Computed values

formula  symmetry  method  total magnetic moment per atom [μB/atom]
MoP$_2$O$_8$  C2  r2SCANh  0.00